r²SCAN run on Sr2LuBiO6 (space group P21/c) finished: nearest neighbours (Bi–O) = 2.10 Å, nearest neighbours (Lu–O) = 2.19 Å, nearest neighbours (Sr–O) = 2.52 Å